Calculated properties

r²SCAN predicts that an Ag atom occupying a N lattice site in Ti2AlN (P63/mmc, No. 194) has a net Bader charge of silver of -1.40 e, an atomic magnetic moment of silver of 0 Bohr magnetons, a defect relaxation volume of 23.9 Å³ and a closest Ag-Ti contact of 2.27 angstrom.
PBEsol on HSE06 geometries gives a Mg atom occupying a Hf lattice site adjacent to the Cu interstitial in m-HfO2 (charge +2, spin 1/2, about C1 symmetry, nucleus: O with 3 Hf at 2.03 to 2.19 Å, 2.72 Å from the atom with the most spin) an isotropic hyperfine parameter a for ¹⁷O of -5.70 MHz, a ¹⁷O anisotropic hfi parameter (A∥ − a)/2 of -11.4 MHz, a ¹⁷O NQCC of -0.77 MHz and an atomic spin population (Voronoi partitioning) of 0.072 electrons.
HSE predicts that C on N's site next to C on N's site in wurtzite AlN (P63mc) (charge +1, spin 1/2, about Cs symmetry, nucleus: Al with 3 N at 1.87 to 1.90 Å and 1 C at 2.04 Å, 2.04 Å from the atom with the most spin, mean of 2 alike) (remark: this charge is never the stable one; the isotropic part lacks core polarization) has an isotropic hyperfine parameter a for ²⁷Al of 67.4 MHz and a ²⁷Al anisotropic hyperfine constant b (A∥ = a + 2b) of 10.1 MHz.
RPBE on r²SCAN geometries gives a recoiling B atom in BN (hexagonal BN structure, bonded to 3 N, 192-atom cell at 0 K, at r2SCAN+rVV10's lattice, kicked along [-0.54 -0.46 1 0.4], 43° from pointing at a bonded neighbour, on a line that passes 0.8 Å from the B atom 5.0 Å ahead, one trajectory after a recoil of 32.6 eV) (remark: not checked against measurements; run without spin, though a magnetic state lies lower) an excess energy of the relaxed damaged cell over the undamaged cell of 13.59 eV.
DFT-LDA predicts that Mn at the Σ5 (310)[001] symmetric tilt grain boundary in fcc Ir (substituting for Ir, 1.07 solute atoms per nm²) has a Mn solute magnetic moment of 3.36 Bohr magnetons.
ωB97M-V//ωB97X-D3(BJ) gives an intermediate of the gas-phase abstraction MoI4 + CH3 → MoI3 + CH3I (quartet, with both the old and the new bonds, off the path) (remark: not checked against measurements) a relative enthalpy at 298 K (vs. separated reactants) of -75.3 kJ mol⁻¹.
r²SCAN+rVV10 gives 1L Al2S2Se (α-In2Se3 prototype, bottom→top S-Al-Se-Al-S) (lowest form kept from a search in a 2×2 cell, on the polar form's lattice, space group Pmn21) (remark: not checked against measurements; only roughly relaxed, and may have returned to the polar or another known form) an energy relative to the polar form of -115.00 meV per 5-atom cell, an absolute potential difference between the vacua on its two sides of 0.00 V and a distance between the top and bottom atomic planes of 6.99 angstrom.
LAK on r²SCAN geometries gives an O atom (bonded to 2 In, 1 Ga and 1 Zn; 3.43 Å from the defect) at an O vacancy with one H 4.0 Å away (charge -1; as H on metal; the missing O was bonded to 1 In, 1 Ga and 1 Zn; the metals nearest to the vacant site are Ga at 1.4 Å, In at 1.7 Å, Zn at 2.2 Å, Zn at 3.3 Å and In at 3.5 Å) in amorphous InGaZnO4 (remark: such values missed their lab check; a learned potential made the glass; metals trap two of the electrons, and in HSE06 such forms are almost never as stable as charge +1) a C_Q(¹⁷O) of 3.51 MHz.
rev-vdW-DF2 gives MoOCl2 adsorbed on Si-terminated Mo3Si(110) precovered with 17.7 Si per nm² (1.35 nm² cell) (remark: this method missed its lab check on clean surfaces; the search may have missed a lower arrangement of the layer) an adsorption energy (negative values indicate binding) of -3.44 eV.
rev-vdW-DF2//r²SCAN+rVV10 predicts that the reaction Ni* + 2 Cl* + 2 CH3COOH(g) → Ni vacancy + Ni(CH3COO)2(g) + 2 HCl(g) at a top Ni atom (originally bonded to 5 Cl) on NiCl2(10-14) facet (surface unit cell of 1.44 nm²) (remark: r2SCAN+rVV10 missed its lab check on which materials etch; a structure isn't fully relaxed; another spin state is close in energy) has a net reaction energy per atom removed of 2.70 eV.
PBEsol on HSE06 geometries gives a substitutional Os impurity in cubic diamond (C) (charge -1, spin 1/2, about C3v symmetry, nucleus: Os with 12 C at 1.82 to 2.59 Å, part of the defect and with the most spin) an atomic spin population (Voronoi partitioning) of 0.203 electrons.
r²SCAN predicts that GB diffusion of Cu in the Σ5 (310)[001] symmetric tilt GB of fcc Rh (remark: this method missed its lab check; may depend on the cell's width) has a [001] diffusion activation energy, migration plus any defect formation of 1.97 eV, a [1-30] diffusion activation energy, migration plus any defect formation of 1.44 eV, an activation energy in the easiest direction minus the bulk value of -2.00 eV and an activation energy in the easiest direction minus the bulk value, plus the segregation energy of -2.16 eV.
r²SCAN gives a Cd atom occupying a Sc lattice site in ScAl (Pm-3m, No. 221) (remark: not checked against measurements) a defect formation energy of dissolved Cd, chemical potentials fixed by bulk Cd and bulk Sc of 1.30 eV.
GGA-PBEsol gives rock salt-type AlN:Ga,La (12.5% Ga, 12.5% La, relative to all cations) (fully relaxed, single Al36Ga6La6N48 SQS) (remark: not checked against measurements) an a-axis lattice parameter of 4.320 angstrom.
r²SCAN+rVV10 gives the band of the rock of CH3 bonded to N (mixed with the antisymmetric N-C stretch of CH3 bonded to N; the 4th highest in wavenumber of 4 such; one mode per cell) at the reacting site after the step SiMe3(NMe2) → SiMe3* + NMe2* on bare α-quartz SiO2(0001), closed by siloxane bridges (1.4 nm² cell) (remark: such values missed their lab check in r2SCAN+rVV10; the product may have lower forms) a harmonic vibrational wavenumber ν̃ of 1081 cm-1 and a harmonic frequency with H replaced by D of 838 cm-1.
PBEsol ΔSCF on r²SCAN geometries gives a C atom occupying a Si lattice site adjacent to a Ti atom occupying a Si lattice site in beta-Si3N4 (P63/m, No. 176) (charge -2, atom: C with 3 N at 1.41 to 1.53 Å and 1 Ti at 2.19 Å, part of the defect) (remark: such values missed their lab check; the ground state's spin is unsure) a C 1s binding energy minus that of carbon substituting for silicon in charge state 0 of -3.89 eV.
HSE predicts that the H interstitial in wurtzite BeO (P63mc, No. 186) (μ_tot(q = +1) = 0 μB, μ_tot(q = 0) = 1 μB, q = 0 in a metastable atomic configuration) (remark: one charge is never the lowest (negative U); such energies were too low in their lab check) has a Franck-Condon photoionization energy for electron release from charge 0 of 6.19 eV and a vertical emission energy for radiative capture of a hole by the defect in charge state 0 of 3.37 eV.
PBEsol on HSE06 geometries predicts that a B atom occupying a Si lattice site adjacent to a Mg atom occupying a Si lattice site in 4H-SiC (4H polytype, charge -2, spin 1/2, on the quasi-cubic site of Si and the quasi-cubic site of Si, about C1 symmetry, nucleus: Si with 4 C at 1.87 to 1.90 Å, 1.87 Å from the atom with the most spin) has an atomic spin population (Voronoi partitioning) of 0.011 electrons.
RPBE on r²SCAN geometries predicts that vacancy-mediated migration of Li in TaB2 (P6/mmm, No. 191) (replacing tantalum, with a tantalum-site vacancy as its partner) (remark: the same calculation in r2SCAN missed its lab check) has a diffusion activation energy at constant vacancy concentration of 5.88 eV.
r²SCAN predicts that anatase TiO2 (I41/amd) containing 9.1×10²⁰ cm⁻³ substitutional Zr on Ti sites (3.12% site fraction) (neutral dopants in a periodic supercell, undoped r2SCAN lattice parameters, without SOC) (remark: the same calculation in HSE06 missed its lab check) has a computed doped-minus-undoped band gap difference using the host-like band edges of 0.032 eV.
r²SCAN predicts that the Ir interstitial in Hf (P63/mmc, No. 194) (remark: not checked against measurements) has a heat of solution of Ir from bulk iridium of 0.96 eV.
r²SCAN+rVV10 predicts that a C atom (in CO; bonded to O, and to 3 W of the surface) of reacted Mo(CO)6 (split into C5MoO5 (on O) and CO (on W)) on W(110), with half a layer of O in threefold hollows (2×1) (coverage 0.88 per nm²) (remark: other products may be lower) has a bonded C–O distance of 1.17 angstrom, a length of the shortest bond from carbon to surface tungsten of 2.00 angstrom, a longest C–W(surf) bond length of 2.65 angstrom and a vertical distance above the highest heavy atom of the adsorbate-free surface of 0.6 angstrom.
PBEsol on HSE06 geometries predicts that an Au atom occupying an In lattice site in InP (charge +1, spin 3/2, about Td symmetry, nucleus: Au with 4 P at 2.45 to 2.46 Å, part of the defect and with the most spin) (remark: transition-metal guests' couplings missed their lab check; the ground state is unsure; a mean over unlike nuclei or directions; not a gapped ground state in this method; the orbital term is left out, and may be large) has a ¹⁹⁷Au isotropic hyperfine coupling constant of -23.3 MHz and a dipolar part T of the ¹⁹⁷Au hyperfine coupling (A∥ = a_iso + 2T) of 0.00 MHz.
optB88-vdW//rev-vdW-DF2 gives the reaction Ta(N(CH3)2)5(g) + (CH3)3CNH2(g) → TaN(s) + CH3C(CH2)CH3(g) + 5/2 C2H2(g) + 5 HCN(g) + 23/2 H2(g) (remark: this method missed its lab check, putting depositions too far uphill) a ΔE_elec of reaction of 17.30 eV, a free energy of reaction, ΔGr, at 200 °C and a partial pressure of 1 bar for each gas of 2.20 eV, a free energy of reaction, ΔGr, at 300 °C and a partial pressure of 1 bar for each gas of -0.31 eV and a free energy of reaction, ΔGr, at 400 °C and a partial pressure of 1 bar for each gas of -2.84 eV.
LC-ωPBE-D3(BJ)/SMD//B3LYP-D4 gives the aqueous cleavage of the Al-As bond of Al(OH)2(H2O)-AsH2 (a cluster model of AlAs) by OH⁻ (3 further explicit waters, etchant at 1 mol/L, hydrolysis) (remark: this method missed its lab check; the change with temperature is unreliable; the metal has fewer neighbors than in many solids, so may react far more easily than its film; the metal may hold too few waters; ωB97M-V's barriers on metals are below measured ones) a log10 of the per-bond transition state theory rate in s⁻¹ at 80 °C in 1 M etchant of 8.7.
GGA-PBEsol predicts that Bi_4/RuO2(110) (clean surface) (lowest-energy 3D or upright configuration) (remark: the slab's magnetism may be an artefact) has a closest Bi···Bi contact within the cluster of 2.97 angstrom, a nearest-neighbor distance to a surface O atom of 2.17 angstrom, a total Bader charge of the cluster of 1.75 e, a net Hirshfeld spin moment of the cluster of 0.0 Bohr magnetons and an E_adh (vs. isolated cluster at its as-adsorbed geometry, positive if bound) of 4.41 eV.
r²SCAN gives an O atom (neighbours Ga at 1.79 Å (which has 4 O), Ga at 1.84 Å (4 O), Ga at 1.93 Å (5 O); 2.23 Å from the defect) at an O vacancy (charge +2; the missing O was bonded to 3 Ga; nearest metals Ga at 2.4 Å, Ga at 2.7 Å, Ga at 2.9 Å, Ga at 3.3 Å and Ga at 3.5 Å) in amorphous indium gallium zinc oxide with an atomic ratio of In:Ga:Zn = 1:4:1 (remark: such values missed their lab check; a learned potential made the glass) a C_Q(¹⁷O) of 5.55 MHz and a η (EFG) of 0.37.
PBE0-D3(BJ)/SMD//B3LYP-D4 predicts that the aqueous cleavage of the W-O bond of WO2(OH)-OWO2OH (a cluster model of WO3) by F⁻ (4 further explicit waters, etchant at 1 mol/L, a path on which the metal first binds the new group) (remark: this method missed its lab check; the metal has fewer neighbors than in many solids, so may react far more easily than its film; the metal may hold too few waters; ωB97M-V's barriers on metals are below measured ones; forms with a further bridge, which can be much lower, were left out) has a ΔG‡(25 °C, largest rise from reactants or any earlier minimum) of 35.2 kJ mol⁻¹ and a log10 of the per-bond transition state theory rate in s⁻¹ at 25 °C in 1 M etchant of 6.6.
RPBE//rev-vdW-DF2 gives the reaction Hf(N(CH3)2)2(NH2)(Cp)* → Hf(N(CH3)2)2Cp(NH)* + H* on Hf/N-terminated HfN(100) (remark: the barrier may be too low, as DFT didn't follow the whole path) an energy barrier for the surface reaction from the adsorbed initial state of 0.82 eV.
rev-vdW-DF2 gives H abstraction from adsorbed cyclopentadiene by the Cu(111) surface to form Cp(ads) and H(ads) (remark: this method missed its lab check) an energy barrier for the surface reaction from the adsorbed initial state of 0.63 eV and an Ea,app (from the gas-phase reactant) of 0.02 eV.
HSE gives C on O's site next to Zn on Ga's site in β-Ga2O3 (C2/m) (charge 0, spin 1/2, on the Ga site with 4 O at a mean 1.84 Å and the O site with 3 Ga at a mean 1.87 Å, about C1 symmetry, nucleus: Ga with 4 O at 1.81 to 2.00 Å, 2.85 Å from the atom with the most spin) (remark: the isotropic part lacks core polarization) a smallest-magnitude principal value of the ⁶⁹Ga hyperfine tensor of 19.1 MHz, a middle principal value of A(⁶⁹Ga) by magnitude of 19.4 MHz and a ⁶⁹Ga A-tensor eigenvalue of largest magnitude of 23.8 MHz.
DD-PBE0 on HSE06 geometries predicts that Cd on Ga's site next to Mn on Ga's site in wurtzite GaN (P63mc) (charge 0, spin 3/2, about Cs symmetry, nucleus: Ga with 4 N at 1.89 to 2.01 Å, 3.24 Å from the atom with the most spin, mean of 2 alike) (remark: the isotropic part lacks core polarization) has a ⁶⁹Ga isotropic hyperfine coupling of 24.8 MHz and a ⁶⁹Ga anisotropic hyperfine parameter b (A∥ = a + 2b) of 1.54 MHz.